DFT results

Gd2FeIr3Si4 in P-4m2; r2SCAN; density ρ: 10.84 g/cm³; energy above the convex hull of competing phases: 7 meV/atom; cohesive energy: 6.27 eV per atom; DOS(EF): 0.29 per eV per atom
RbCoMn2O4 in I-4, tetragonal; r2SCAN; formation enthalpy: -1.56 eV per atom
LiFeSiO4 in Pc, monoclinic; r2SCAN+U; density ρ: 3.00 g/cm³
LuNi5 in P6/mmm, hexagonal; r2SCAN; bulk modulus B0: 173 GPa
Tl4BaSnTe4 in R-3m, rhombohedral; r2SCAN+rVV10; shear modulus G: 12 GPa; elastic modulus: 31 GPa
LiScMgPt in F-43m, cubic; r2SCAN; density ρ: 6.60 g/cm³; energy above the convex hull of competing phases: 0 meV/atom; cohesive energy: 3.97 eV per atom; DOS(EF): 0.95 per eV per atom
MgFe2O4 in R3m, double counting: following, kelvin: 600; PBEsol+DMFT at 600 K; minimum of the magnetic-ion character at the VBM and at the CBM (DMFT, 0 if gapless or if the gap is set by a wide band): 40 %
KInTe2 in I4/mcm, tetragonal; r2SCAN; density ρ: 4.82 g/cm³; energy above the convex hull of competing phases: -80 meV/atom; cohesive energy: 2.84 eV per atom
FeO2 in P-1; r2SCAN; net spin moment: 0.00 Bohr magnetons per atom
LiInO2 in I-42d, tetragonal; PBE; net spin moment: 0.00 Bohr magnetons per atom
K5Ag3F12 in P-1, triclinic; r2SCAN; formation enthalpy: -2.19 eV per atom
CdGeP2 in P-4m2, tetragonal; HSE06; theoretical lowest direct bandgap: 0.47 eV [observed: CdGeP2 (chalcopyrite, I-42d): band gap 1.72 eV (300 K, direct, undoped)]
Rb2PbCrCl6 in P-1, triclinic; r2SCAN+rVV10; maximum on-site magnetic moment: 3.38 μ_B; saturation magnetic polarisation Js: 0.00 T; energy by which FM order is favored over the best competing order: -6 meV per magnetic atom
Mn2ZnGe in P4/mmm, tetragonal; r2SCAN; maximum on-site magnetic moment: 3.51 μ_B; saturation magnetic polarisation Js: 0.00 T; magnitude of the spin polarisation P at the Fermi energy: 0.0 %; energy by which FM order is favored over the best competing order: -91 meV per magnetic atom
TiVCu2Sn2 in P63/mmc, hexagonal; r2SCAN; bulk modulus B0: 112 GPa
Mn6PdAu2 in I4/mmm, tetragonal; r2SCAN; net spin moment: 0.00 Bohr magnetons per atom
Rb2Pb2S3 in C2/c, monoclinic; r2SCAN+rVV10; theoretical bandgap: 2.13 eV
cubic Laves phase HfCr2; PBE; average volume per atom: 14.9 Å3/atom
RbCu4TeS2 in P4/mmm, tetragonal; r2SCAN; formation enthalpy: -0.44 eV per atom
ThFe2P2 in I4/mmm, tetragonal; r2SCAN+rVV10; density ρ: 8.90 g/cm³; energy above the convex hull of competing phases: 29 meV/atom; cohesive energy: 5.54 eV per atom; DOS(EF): 0.39 per eV per atom
Sr2CoMoO6 in C2/m; PBE+U; maximum on-site magnetic moment: 2.58 μ_B; saturation magnetic polarisation Js: 0.00 T; energy by which FM order is favored over the best competing order: -1 meV per magnetic atom
Li5Pd6In5 in C2/m, monoclinic; r2SCAN+rVV10; energy above the convex hull of competing phases: 35 meV/atom; DOS(EF): 0.33 per eV per atom
NdB4 in P4/mbm, tetragonal; PBE; shear modulus G: 153 GPa; elastic modulus: 355 GPa
FeNi3 in P63/mmc, hexagonal; PBE; net spin moment: 1.19 Bohr magnetons per atom [observed: Fe0.25Ni0.75 (Pm-3m): saturation moment per atom 1.22 μB (single crystal, 300 K, atomically ordered, volume magnetization)]